Computed values

HSE gives CrAuTe₂(101̄0) (space group R3̄m) (6.8 Å thin film) a net magnetic moment of 0.8 μB/atom.
GGA-PBEsol gives Sn₃NiAg₂La₃ (space group P6̄2m) a density of states within about 0.4 eV of the Fermi level of 0.671 states/eV per atom.